Simulation summary

| crystal | space group | case | theory | remark | R at 589 nm [%] | 589 nm refractive index | k (589 nm) |
|---|---|---|---|---|---|---|---|
| AgTa2O6 | P-1, #2 | on the lattice of V2AgO6 | PBEsol | doubtful: a missing or small moment may come from starting with too little spin, or none | 18.04 | 2.373 | 0.453 |